Simulation summary

- hydroxylated α-cristobalite SiO₂(101) with 4.9 single silanols per nm², reaction O-Hf(NEtMe)3* + H2Se → O-Hf(NEtMe)2(SeH)* + HNEtMe (co-reactant's ligand exchange; following O-H* + Hf(NEtMe)4 → O-Hf(NEtMe)3* + HNEtMe; the grafted Hf is bonded to one O and one OH of the surface), cell cross-section 1.63 nm² parallel to the surface: rev-vdW-DF2//r2SCAN+rVV10 (remark: r2SCAN+rVV10 missed its lab check on barriers; a lower path may exist) E_a from the adsorbed state 0.60 eV, apparent barrier referenced to separated reactants 0.18 eV
- Si(110), with one H on each top Si atom, etch step (*Si)(*SiH)2SiH + NH3(g) → (*SiH)2SiH(NH2) + *SiH (NH3 breaking the Si-Si back bond), 1.25 nm² cell: RPBE//r2SCAN+rVV10 (remark: r2SCAN+rVV10 missed its lab check on barriers) E_a (from the adsorbed state) 1.37 eV, ΔE‡ measured from the separated reactants 1.42 eV, E_a,rev 0.80 eV, overall energy barrier (largest rise from any state to a later one) 1.42 eV